{"compound": "silicon-I", "system": "substitutional sulfur complexed with a fluorine interstitial, charge +1, C1 symmetry, local vibrational mode: the only one, mainly a stretch of Si-F", "method": "HSE06 at r²SCAN's lattice", "harmonic mode frequency ω (64-site supercell, Brillouin zone sampled at one point) [cm^-1]": 840}